| formula | system | theory | remark | log10 of the reaction probability per collision from the gas (300 °C, if the layer doesn't block it) |
|---|---|---|---|---|
| the reaction O2* → 2 O* on Rh(211) precovered with 1.7 (Cp) per nm² | 1.78 nm² cell | harmonic transition-state theory on optB88-vdW//rev-vdW-DF2 | the same calculation in rev-vdW-DF2 missed its lab check on clean surfaces' barriers; the search may have missed a lower arrangement of the layer; any barrier to entering the layer is left out | 0.0 |